Computed values

Q: What does r²SCAN+rVV10 give for an orthorhombic YGe3(010)/tetragonal AlGaAs2(001) [zincblende (100)] stack (remark: this method failed a lab check: work of separation)?
A: The ideal work of separation is 2.02 J m⁻².

Q: What does r²SCAN+rVV10 give for a β-W(100)/δ-Ni2Si(100) stack?
A: The ideal work of separation is 5.06 J m⁻², the shortest nearest-neighbour distance across the interface is 2.41 angstrom and the contact potential difference is 0.495 eV.